{"compound": "Ti5In2Sb", "space_group": "I4/mmm", "system": "neutral Sb-on-Ti antisite (next to 4 In, 2 Sb and 6 Ti), 32-atom cell", "method": "GAM", "DOS within ~0.4 eV of E_F [states/eV per atom]": 0.880}
{"compound": "tetragonal Ta3Au (1 1 0) surface", "space_group": "P4/mmm", "system": "slab thickness = 4.8 Å", "method": "r2SCAN+rVV10", "theoretical band gap [eV]": 0.0, "experiment": "bulk Ta3Au (A15, Pm-3n): band gap = 0 eV (a metal, no gap)"}